DFT results

Crystal, Space group, Method, Result
Rh-Co-Ni-Ag compound RhCo₂NiAg₂, P1, GGA-PBEsol, density 10.41 g/cm^3; mean nearest-neighbor separation 2.480 Å; unit-cell edge length a 5.104 Å; b lattice parameter 5.339 Å; c-axis lattice parameter 6.779 Å; average distance from Co to its 12 nearest neighbors 2.615 Å
ordered Cs₀.₂₅K₀.₇₅AcCl₄, R3̄m, HSE06 hybrid DFT, density 3.676 g/cm^3; mean nearest-neighbor separation 3.030 Å; unit-cell edge length a 10.36 Å; c-axis lattice parameter 25.15 Å; average distance from K to its 8 nearest neighbors 3.292 Å; average distance from Cs to its 8 nearest neighbors 3.425 Å
Ti₄Ta₃MoC₆ (titanium tantalum molybdenum carbide), P1, r2SCAN meta-GGA, density 8.992 g/cm^3; mean nearest-neighbor separation 2.116 Å; unit-cell edge length a 5.374 Å; b lattice parameter 6.162 Å; c-axis lattice parameter 6.162 Å; average distance from Ta to its 5 nearest neighbors 2.191 Å
Sc4PS2, Cmcm, r2SCAN meta-GGA, density 3.473 g/cm^3; mean nearest-neighbor separation 2.516 Å; unit-cell edge length a 3.643 Å; b lattice parameter 11.92 Å; c-axis lattice parameter 12.11 Å; average distance from P to its 6 nearest neighbors 2.711 Å
Co-Ni-In compound Co₅NiIn₂, I4/mmm, GGA-PBEsol, density 9.640 g/cm^3; mean nearest-neighbor separation 2.589 Å; unit-cell edge length a 5.177 Å; c-axis lattice parameter 7.494 Å; average distance from Ni to its 12 nearest neighbors 2.609 Å; average distance from Co to its 12 nearest neighbors 2.609 Å
ordered Ba₀.₅Sr₀.₅Ni₂Zn₃, Amm2, r2SCAN meta-GGA, density 6.782 g/cm^3; mean nearest-neighbor separation 2.566 Å; unit-cell edge length a 5.146 Å; b lattice parameter 10.24 Å; c-axis lattice parameter 7.916 Å; average distance from Sr to its 21 nearest neighbors 3.462 Å
V-Co-Rh-Pt compound V₄CoRh₅Pt₂, C2/m, r2SCAN meta-GGA, density 12.02 g/cm^3; mean nearest-neighbor separation 2.613 Å; unit-cell edge length a 7.547 Å; b lattice parameter 7.430 Å; c-axis lattice parameter 6.053 Å; interaxial angle β in the conventional cell 108.1 deg
Cd₂ZrO₄ (cadmium zirconium oxide), P4₃22, r2SCAN meta-GGA, density 6.274 g/cm^3; mean nearest-neighbor separation 2.130 Å; unit-cell edge length a 6.629 Å; c-axis lattice parameter 9.155 Å; average distance from Zr to its 6 nearest neighbors 2.117 Å